First-principles data

Within PBE+D3(BJ), BiNbBr8 (bismuth niobium bromide) in No. 12 ((001)-plane biaxial strain: +0.75%) is found to have an a-axis length of 12.17 angstrom, a lattice parameter b of 8.100 angstrom, a unit-cell parameter c of 8.858 angstrom, a crystal density of 4.812 g/cm3, a mean nearest-neighbour distance of 2.603 angstrom and a shortest Bi nearest-neighbour distance of 2.756 angstrom. Within PBEsol, intermetallic HfZrWMo3 in No. 160 ((0001)-plane biaxial strain: -3%) is found to have an a-axis length of 5.148 angstrom, a unit-cell parameter c of 13.49 angstrom, a crystal density of 11.92 g/cm3, a mean nearest-neighbour distance of 2.745 angstrom, a shortest Hf nearest-neighbour distance of 3.026 angstrom and a longest Hf–neighbour distance in the first coordination sphere of 3.365 angstrom. Si2GeSn in P-4m2 (+2% biaxial strain in the (001) plane) was studied in PBEsol, where its a-axis length equals 4.156 angstrom, its unit-cell parameter c equals 5.683 angstrom, its crystal density equals 4.186 g/cm3, its mean nearest-neighbour distance equals 2.489 angstrom, its shortest Si nearest-neighbour distance equals 2.460 angstrom and its longest Si–neighbour distance in the first coordination sphere equals 2.578 angstrom. CdCu3O4 in Pm was studied in PBEsol, where its a-axis length equals 5.179 angstrom, its lattice parameter b equals 3.305 angstrom, its unit-cell parameter c equals 5.563 angstrom, its crystal density equals 6.460 g/cm3, its mean nearest-neighbour distance equals 1.936 angstrom and its cell angle beta (conventional cell) equals 97.74 deg. Within r²SCAN, Cl6GeK2Sn in No. 6 ((100)-plane biaxial strain: -0.75%) is found to have an a-axis length of 5.729 angstrom, a lattice parameter b of 6.923 angstrom, a unit-cell parameter c of 7.785 angstrom, a crystal density of 2.694 g/cm3, a mean nearest-neighbour distance of 2.578 angstrom and a shortest Cl nearest-neighbour distance of 2.318 angstrom. Within PBEsol, LaYCu2Sb4 (lanthanum yttrium copper antimonide) in No. 99 ((110)-plane biaxial strain: +2.4%) is found to have an a-axis length of 4.317 angstrom, a unit-cell parameter c of 10.21 angstrom, a crystal density of 7.351 g/cm3, a mean nearest-neighbour distance of 2.866 angstrom, a shortest Cu nearest-neighbour distance of 2.653 angstrom and a longest Cu–neighbour distance in the first coordination sphere of 2.653 angstrom. Within PBE+D3(BJ), In2GaTe2S2 in Pm (+1% uniaxial strain along [100]) is found to have an a-axis length of 7.446 angstrom, a lattice parameter b of 4.078 angstrom, a unit-cell parameter c of 13.11 angstrom, a crystal density of 5.168 g/cm3, a mean nearest-neighbour distance of 2.584 angstrom and a shortest Ga nearest-neighbour distance of 2.268 angstrom. Within PBE, AsIn6Sb5 in No. 115 is found to have an a-axis length of 4.647 angstrom, a unit-cell parameter c of 19.62 angstrom, a crystal density of 5.380 g/cm3 and a mean nearest-neighbour distance of 2.832 angstrom.